Simulation summary

- *HCOOH → *CHOH + *O over Co(0001): RPBE//rev-vdW-DF2 (remark: not checked against measurements) reaction energy for separately adsorbed reactants and products 0.30 eV
- gaseous GaMe2(OMe), name: methoxodimethylgallium: binary-encounter-Bethe (BEB) theory on Hartree-Fock orbitals with an ωB97M-V threshold (remark: not checked against measurements) total electron-impact ionization cross section at 70 eV 13.0 Å², total electron-impact ionization cross section at 100 eV 12.9 Å², total electron-impact ionization cross section at 200 eV 10.6 Å², total electron-impact ionization cross section at 500 eV 6.46 Å², total electron-impact ionization cross section at 1000 eV 4.02 Å²
- gas-phase dissociation AlCpCl⁺ → AlCp + Cl⁺: ωB97M-V//ωB97X-D3(BJ) (remark: not checked against measurements) dissociation energy D_0 9.86 eV
- the fcc Rh(111) / 4 atomic planes of rock-salt TaN(001) / fcc Rh(111) junction, listed from the bottom up, matched at 15:10:15 surface cells, strained by up to 2.2%, each crystal's close-packed rows turned from the last one's by 4° then 4°, the two leads twinned: GGA-PBEsol (remark: the same calculation in r2SCAN missed its lab check; an idealized interface) interface work of adhesion, TaN/top Rh 4.17 J/m2
- F-43m 3C-SiC with Al impurities filling 3.7% of the C sites (N_Al = 1.8×10²¹ cm⁻³), neutral dopants in a periodic supercell, undoped r2SCAN lattice parameters, without SOC: LAK on r²SCAN geometries (remark: not checked against measurements; the valence band edge is ill-defined) computed mean energy of the second-lowest majority-spin impurity band in the gap (above the valence band edge) 1.29 eV, computed bottom of the second-lowest majority-spin impurity band in the gap (above the valence band edge) 0.99 eV, computed top of the second-lowest majority-spin impurity band in the gap (above the valence band edge) 1.60 eV, filling of the second-lowest majority-spin impurity band in the gap 100 %, share on Al of the second-lowest majority-spin impurity band in the gap 21 %, contribution from atoms neighbouring the Al impurity to the second-lowest-lying majority-spin defect band in the gap 30 %
- adsorbed Ru monomer on compressively strained Cu(110) (1.5%, biaxial): transition-state theory on r²SCAN+rVV10 (remark: not checked against measurements) adatom hop rate per path along the second-easiest diffusion direction at 25 °C 2.4e-20 s⁻¹, adatom hop rate per path along the second-easiest diffusion direction at 100 °C 7.4e-14 s⁻¹, adatom hop rate per path along the second-easiest diffusion direction at 250 °C 1.9e-06 s⁻¹, adatom hop rate per path along the second-easiest diffusion direction at 400 °C 0.024 s⁻¹
- InGaZnO4 (amorphous, low density, 5.53 g/cm³), O vacancy (charge +1; the missing O was bonded to 3 In and 1 Ga; nearest metals In at 1.7 Å, Ga at 2.0 Å, In at 2.5 Å, In at 2.5 Å and Zn at 3.3 Å): r²SCAN (remark: not checked against measurements; a learned potential made the glass; this form is never the stable one in HSE06) rms width of the whole ESR spectrum from In, Ga and H hyperfine coupling 186.7 mT, rms width of the whole ESR spectrum from In, Ga and H hyperfine coupling with the dominant nucleus omitted 33.2 mT, normalized participation ratio of the spin density (~170-atom cell) 0.064
- silver (Fm-3m), free-standing (110) nanofilm (thickness 3.05 nm), 21 monolayers, 300 K, transport along [1-10], projected onto atomic spheres: r²SCAN fraction of the ballistic conductance carried by surface states (more than 75% of their weight within 5 Å of the surface) 0.0 %
- molybdenum hexafluoride (Pnma): RPBE//rev-vdW-DF2 (remark: not checked against measurements; has imaginary modes) enthalpy of formation at 298 K from solid Mo and F2 gas at 1 bar (harmonic approximation) -2.426 eV per atom
- hydroxylated monoclinic ZrO2 (-111) surface with a bridging OH density of 4.5 nm⁻², HfCl4 adsorbed on a full inhibitor layer of trimethoxy(propyl)silane (bound by Si(nPr)(OMe)3 + H* → SiC5H13O2* + CH4O; 2.3 per nm²), simulation cell cross-section 1.33 nm²: transition-state theory on ωB97M-V//r²SCAN+rVV10 (remark: not checked against measurements; with estimated vibrations) common logarithm of k_des in s⁻¹ for the molecularly adsorbed species leaving intact at 150 °C 12.5
- gaseous TeS, name: tellurium monosulfide: ωB97M-V//ωB97X-D3(BJ) Te 5p AO contribution to the ionized MO (vertical ionization) 52 %, S 3p AO contribution to the ionized MO (vertical ionization) 47 %, RMS radius of the orbital vacated by vertical ionization 1.9 angstrom
- electron-induced loss of a singly charged chlorine cation from gas-phase HfCl2I leaving neutral HfClI and 2 free electrons: ωB97M-V//ωB97X-D3(BJ) (remark: not checked against measurements; spin-contaminated) Eth (thermochemical, 0 K) 18.05 eV